Simulation summary

We ran r²SCAN on the O atom (of those within 4 Å) whose 1s level changes most at an O vacancy holding one H (charge -1; with two electrons trapped on metals) in reduced-density amorphous InGaZnO4 (ρ = 5.24 g cm⁻³) (remark: such values missed their lab check; a learned potential made the glass; some sites may ionize in a larger cell; some sites include a lasting rearrangement of the glass; most sites are probably less stable than at charge +1) and found that its absolute value of C_Q(¹⁷O), averaged over 24 sites is 3.77 MHz, its smallest absolute ¹⁷O quadrupole coupling constant C_Q among 24 sites is 1.51 MHz, its largest absolute ¹⁷O quadrupole coupling constant C_Q among 24 sites is 5.47 MHz, its SD (1σ) of abs(C_Q) for ¹⁷O over 24 sites is 1.19 MHz, its mean absolute ¹⁷O NQCC (C_Q) for the 3 sites with a first coordination shell of 2 Ga and 1 Zn is 4.53 MHz and its mean absolute ¹⁷O NQCC (C_Q) for the 3 sites with a first coordination shell of 2 In and 1 Ga is 4.77 MHz.
When the O atom (of those within 4 Å) whose 1s level changes most at an O vacancy holding one H (charge +1) in amorphous In-Ga-Zn oxide (In:Ga:Zn = 10:1:1) is calculated with HSE06 on r²SCAN geometries (remark: such values missed their lab check; a learned potential made the glass), the absolute value of C_Q(¹⁷O), averaged over 12 sites is 2.88 MHz, the smallest absolute ¹⁷O quadrupole coupling constant C_Q among 12 sites is 1.54 MHz, the largest absolute ¹⁷O quadrupole coupling constant C_Q among 12 sites is 5.72 MHz, the SD (1σ) of abs(C_Q) for ¹⁷O over 12 sites is 1.43 MHz, the size of the quadrupole coupling C_Q of ¹⁷O (mean over the 3 sites where it's bonded to 3 In) is 4.32 MHz and the size of the quadrupole coupling C_Q of ¹⁷O (mean over the 3 sites where it's bonded to 4 In) is 2.40 MHz.
When a hydroxyl's O at interstitial H (charge +1) in a-In–Ga–Zn–O with cation ratio In:Ga:Zn = 1:3:6 is calculated with LAK on r²SCAN geometries (remark: such values missed their lab check; a learned potential made the glass; some sites aren't minima in HSE06; some sites include a lasting rearrangement of the glass), the size of the quadrupole coupling C_Q of ¹⁷O (mean over the 3 sites where it's bonded to 3 Zn) is 4.15 MHz.
When the O atom (of those within 4 Å) whose 1s level changes most at an O vacancy holding one H (charge +1) in amorphous In-Ga-Zn oxide (In:Ga:Zn = 2:1:3) is calculated with HSE06 on r²SCAN geometries (remark: such values missed their lab check; a learned potential made the glass), the absolute value of C_Q(¹⁷O), averaged over 6 sites is 3.81 MHz, the smallest absolute ¹⁷O quadrupole coupling constant C_Q among 6 sites is 1.01 MHz, the largest absolute ¹⁷O quadrupole coupling constant C_Q among 6 sites is 5.85 MHz and the SD (1σ) of abs(C_Q) for ¹⁷O over 6 sites is 1.91 MHz.
We ran r²SCAN on the O atom (of those within 4 Å) whose 1s level changes most at interstitial H (charge -1) in a-In–Ga–Zn–O with cation ratio In:Ga:Zn = 2:2:1 (remark: such values missed their lab check; a learned potential made the glass; some sites aren't minima in HSE06; some sites include a lasting rearrangement of the glass; most sites probably have a lower form) and found that its mean absolute ¹⁷O NQCC (C_Q) for the 3 sites with a first coordination shell of 3 In and 1 Ga is 1.97 MHz, its size of the quadrupole coupling C_Q of ¹⁷O (mean over the 3 sites where it's bonded to 4 In) is 2.61 MHz, its mean absolute ¹⁷O NQCC (C_Q) for the 3 sites with a first coordination shell of 1 In and 2 Ga is 4.97 MHz and its size of the quadrupole coupling C_Q of ¹⁷O (mean over the 4 sites where it's bonded to 1 In, 1 Ga and 1 Zn) is 4.52 MHz.
We ran r²SCAN on the O atom (of those within 4 Å) whose 1s level changes most at an O vacancy holding two H (charge 0) in a-In–Ga–Zn–O with cation ratio In:Ga:Zn = 2:1:2 (remark: such values missed their lab check; a learned potential made the glass; some sites include a lasting rearrangement of the glass) and found that its absolute value of C_Q(¹⁷O), averaged over 4 sites is 3.13 MHz, its smallest absolute ¹⁷O quadrupole coupling constant C_Q among 4 sites is 2.49 MHz, its largest absolute ¹⁷O quadrupole coupling constant C_Q among 4 sites is 3.69 MHz and its SD (1σ) of abs(C_Q) for ¹⁷O over 4 sites is 0.53 MHz.
We ran HSE06 on r²SCAN geometries on the O atom (of those within 4 Å) whose 1s level changes most at interstitial H (charge -1) in a-In–Ga–Zn–O with cation ratio In:Ga:Zn = 4:1:1 (remark: such values missed their lab check; a learned potential made the glass; some sites aren't minima in HSE06; some sites include a lasting rearrangement of the glass; most sites probably have a lower form) and found that its absolute value of C_Q(¹⁷O), averaged over 16 sites is 3.64 MHz, its smallest absolute ¹⁷O quadrupole coupling constant C_Q among 16 sites is 1.55 MHz, its largest absolute ¹⁷O quadrupole coupling constant C_Q among 16 sites is 6.31 MHz, its SD (1σ) of abs(C_Q) for ¹⁷O over 16 sites is 1.50 MHz, its mean absolute ¹⁷O NQCC (C_Q) for the 3 sites with a first coordination shell of 2 In and 1 Zn is 3.32 MHz and its size of the quadrupole coupling C_Q of ¹⁷O (mean over the 3 sites where it's bonded to 4 In) is 2.82 MHz.
When a hydroxyl's O at interstitial H (charge +1) in a-In–Ga–Zn–O with cation ratio In:Ga:Zn = 1:3:2 is calculated with r²SCAN (remark: such values missed their lab check; a learned potential made the glass), the absolute value of C_Q(¹⁷O), averaged over 21 sites is 5.68 MHz, the smallest absolute ¹⁷O quadrupole coupling constant C_Q among 21 sites is 2.77 MHz, the largest absolute ¹⁷O quadrupole coupling constant C_Q among 21 sites is 7.21 MHz, the SD (1σ) of abs(C_Q) for ¹⁷O over 21 sites is 1.21 MHz, the mean absolute ¹⁷O NQCC (C_Q) for the 4 sites with a first coordination shell of 1 In and 1 Ga is 6.08 MHz and the size of the quadrupole coupling C_Q of ¹⁷O (mean over the 3 sites where it's bonded to 1 In, 1 Ga and 1 Zn) is 5.78 MHz.
We ran r²SCAN on a hydroxyl's O at an O vacancy holding two H (charge +2) in amorphous In-Ga-Zn oxide (In:Ga:Zn = 5:1:6) (remark: such values missed their lab check; a learned potential made the glass; some sites include a lasting rearrangement of the glass) and found that its absolute value of C_Q(¹⁷O), averaged over 4 sites is 3.41 MHz, its smallest absolute ¹⁷O quadrupole coupling constant C_Q among 4 sites is 2.70 MHz, its largest absolute ¹⁷O quadrupole coupling constant C_Q among 4 sites is 3.79 MHz and its SD (1σ) of abs(C_Q) for ¹⁷O over 4 sites is 0.51 MHz.
We ran LAK on r²SCAN geometries on the O atom (of those within 4 Å) whose 1s level changes most at an O vacancy holding one H (charge -1; with two electrons trapped on metals) in a-In–Ga–Zn–O with cation ratio In:Ga:Zn = 1:2:1 (remark: such values missed their lab check; a learned potential made the glass; some sites may ionize in a larger cell; some sites aren't minima in HSE06; some sites include a lasting rearrangement of the glass; most sites are probably less stable than at charge +1) and found that its absolute value of C_Q(¹⁷O), averaged over 12 sites is 3.90 MHz, its smallest absolute ¹⁷O quadrupole coupling constant C_Q among 12 sites is 2.00 MHz, its largest absolute ¹⁷O quadrupole coupling constant C_Q among 12 sites is 5.35 MHz and its SD (1σ) of abs(C_Q) for ¹⁷O over 12 sites is 1.05 MHz.
When the O atom (of those within 4 Å) whose 1s level changes most at interstitial H (charge -1) in amorphous In-Ga oxide (In:Ga = 1:5) is calculated with HSE06 on r²SCAN geometries (remark: such values missed their lab check; a learned potential made the glass; some sites include a lasting rearrangement of the glass; most sites probably have a lower form), the absolute value of C_Q(¹⁷O), averaged over 8 sites is 5.22 MHz, the smallest absolute ¹⁷O quadrupole coupling constant C_Q among 8 sites is 2.38 MHz, the largest absolute ¹⁷O quadrupole coupling constant C_Q among 8 sites is 6.76 MHz, the SD (1σ) of abs(C_Q) for ¹⁷O over 8 sites is 1.28 MHz, the size of the quadrupole coupling C_Q of ¹⁷O (mean over the 4 sites where it's bonded to 3 Ga) is 5.76 MHz and the mean absolute ¹⁷O NQCC (C_Q) for the 3 sites with a first coordination shell of 1 In and 2 Ga is 5.43 MHz.
We ran LAK on r²SCAN geometries on the O atom (of those within 4 Å) whose 1s level changes most at an O vacancy (charge +2) in amorphous Ga-Zn oxide (Ga:Zn = 1:2) (remark: such values missed their lab check; a learned potential made the glass; most sites include a lasting rearrangement of the glass) and found that its absolute value of C_Q(¹⁷O), averaged over 7 sites is 3.36 MHz, its smallest absolute ¹⁷O quadrupole coupling constant C_Q among 7 sites is 2.26 MHz, its largest absolute ¹⁷O quadrupole coupling constant C_Q among 7 sites is 5.08 MHz and its SD (1σ) of abs(C_Q) for ¹⁷O over 7 sites is 1.23 MHz.